Computed values

| compound | symmetry | system | method | DOS near E_F (about ±0.4 eV) [states/eV per atom] |
|---|---|---|---|---|
| Hf2Zn3Ga | Fmmm | Al dopant on a Zn site (Al_Zn) (site 2 of 2), substitution level 1/18 | r2SCAN | 0.373 |